When CaB₂C₆ (No. 65) is calculated with r2SCAN meta-GGA, the mean surface energy of the equilibrium shape is 1.62 J/m², the share of the equilibrium shape on its main form of face is 28 %, the flatness of the equilibrium shape is 2.18, the elongation of the equilibrium shape is 1.3, the sphericity of the equilibrium shape is 0.81 and the formation energy of a 5 nm particle is -0.052 eV per atom.
We ran r2SCAN meta-GGA on rock-salt ZrN (Fm-3m) and found that its mean surface energy of the equilibrium shape is 1.624 J/m², its share of the equilibrium shape on its main form of face is 93 %, its flatness of the equilibrium shape is 1, its elongation of the equilibrium shape is 1, its sphericity of the equilibrium shape is 0.82 and its formation energy of a 5 nm particle is -1.759 eV per atom.
When Zr₃Ge (No. 86) (face: (1 1 0)) is calculated with r2SCAN meta-GGA, the mean surface energy of the equilibrium shape is 1.83 J/m², the share of the equilibrium shape on its main form of face is 20 %, the flatness of the equilibrium shape is 1, the elongation of the equilibrium shape is 1.01, the sphericity of the equilibrium shape is 0.97 and the formation energy of a 5 nm particle is -0.299 eV per atom.
When Y₃ZnN (No. 221) is calculated with GGA-PBEsol, the mean surface energy of the equilibrium shape is 1.202 J/m², the share of the equilibrium shape on its main form of face is 55 %, the flatness of the equilibrium shape is 1, the elongation of the equilibrium shape is 1, the sphericity of the equilibrium shape is 0.93 and the formation energy of a 5 nm particle is -0.668 eV per atom.
We ran r2SCAN+rVV10 on ordered ZnTe₀.₅S₀.₅ (No. 122) and found that its mean surface energy of the equilibrium shape is 0.52 J/m², its share of the equilibrium shape on its main form of face is 66 %, its flatness of the equilibrium shape is 1.01, its elongation of the equilibrium shape is 1, its sphericity of the equilibrium shape is 0.91 and its formation energy of a 5 nm particle is -0.617 eV per atom.
We ran r2SCAN+rVV10 on BaIrGa₃ (No. 107) and found that its mean surface energy of the equilibrium shape is 1.028 J/m², its share of the equilibrium shape on its main form of face is 39 %, its flatness of the equilibrium shape is 1.04, its elongation of the equilibrium shape is 1, its sphericity of the equilibrium shape is 0.96 and its formation energy of a 5 nm particle is -0.334 eV per atom.
When Y₄ZrN₅ (No. 12) is calculated with r2SCAN meta-GGA, the mean surface energy of the equilibrium shape is 1.22 J/m², the share of the equilibrium shape on its main form of face is 67 %, the flatness of the equilibrium shape is 1.004, the elongation of the equilibrium shape is 1.01, the sphericity of the equilibrium shape is 0.81 and the formation energy of a 5 nm particle is -1.815 eV per atom.
We ran r2SCAN+rVV10 on ThCCl (C2/m) and found that its mean surface energy of the equilibrium shape is 0.31 J/m², its share of the equilibrium shape on its main form of face is 78 %, its flatness of the equilibrium shape is 7.123, its elongation of the equilibrium shape is 1.19, its sphericity of the equilibrium shape is 0.51 and its formation energy of a 5 nm particle is -1.386 eV per atom.
When V₂Sb (No. 59) is calculated with r2SCAN meta-GGA, the mean surface energy of the equilibrium shape is 1.13 J/m², the share of the equilibrium shape on its main form of face is 39 %, the flatness of the equilibrium shape is 1.28, the elongation of the equilibrium shape is 1.35, the sphericity of the equilibrium shape is 0.89 and the formation energy of a 5 nm particle is -0.063 eV per atom.
When Nb₂CH₂ (No. 164) (face: (0 0 1)) is calculated with GGA-PBEsol, the mean surface energy of the equilibrium shape is 1.53 J/m², the share of the equilibrium shape on its main form of face is 69 %, the flatness of the equilibrium shape is 1.49, the elongation of the equilibrium shape is 1, the sphericity of the equilibrium shape is 0.82 and the formation energy of a 5 nm particle is -0.392 eV per atom.
When Ca₂Zn₅Ge (No. 11) is calculated with r2SCAN+rVV10, the mean surface energy of the equilibrium shape is 1.08 J/m², the share of the equilibrium shape on its main form of face is 18 %, the flatness of the equilibrium shape is 1.112, the elongation of the equilibrium shape is 1.03, the sphericity of the equilibrium shape is 0.95 and the formation energy of a 5 nm particle is -0.187 eV per atom.
When post-perovskite NaIrO₃ is calculated with r2SCAN+rVV10, the mean surface energy of the equilibrium shape is 1.19 J/m², the share of the equilibrium shape on its main form of face is 31 %, the flatness of the equilibrium shape is 1.3, the elongation of the equilibrium shape is 1.25, the sphericity of the equilibrium shape is 0.92 and the formation energy of a 5 nm particle is -1.113 eV per atom.